- Ge1 N8 Si2 Sn3 (space group Pm), (001)-plane biaxial strain: +2%: DFT (PBEsol) (remark: doubtful) directional harmonic mean hole mass ⟨1/m$_h$*⟩⁻¹ 5.834 m0
- Be4 Br3 I5 (space group P1), -1.5% biaxial strain parallel to (001), zero out-of-plane strain: DFT (LDA) directional harmonic mean hole mass ⟨1/m$_h$*⟩⁻¹ 2.843 m0
- Se3 Te1 W2 (space group P3m1), (0001)-plane biaxial strain: -1%: PBE+D3(BJ) directional harmonic mean hole mass ⟨1/m$_h$*⟩⁻¹ 1.066 m0, E(ε) − E(0) 2.931 meV atom⁻¹, average of the two in-plane principal stresses (tension taken as positive) -2.229 GPa
- Ba$_2$ZrPbO$_6$ (barium zirconium lead oxide) (space group P4/mmm), (110)-plane biaxial strain: +1%: vdW-DF-C09 (remark: doubtful) directional harmonic mean hole mass ⟨1/m$_h$*⟩⁻¹ 1.183 m0
- SrZnF$_4$ (strontium zinc fluoride) (space group Cmc2$_1$): r²SCAN+rVV10 (remark: doubtful) directional harmonic mean hole mass ⟨1/m$_h$*⟩⁻¹ 2.184 m0
- TlScF4 (space group P4/mmm): DFT (PBEsol) (remark: doubtful) directional harmonic mean hole mass ⟨1/m$_h$*⟩⁻¹ 1.742 m0
- B2 La1 S6 Sc1 (space group R$\bar{3}$): SCAN directional harmonic mean hole mass ⟨1/m$_h$*⟩⁻¹ 0.727 m0
- C2 Si1 Ti1 (space group P3m1), +3% biaxial strain parallel to (0001), zero out-of-plane strain: DFT (r2SCAN) directional harmonic mean hole mass ⟨1/m$_h$*⟩⁻¹ 0.634 m0, E(ε) − E(0) 26.98 meV atom⁻¹, average of the two in-plane principal stresses (tension taken as positive) 12.23 GPa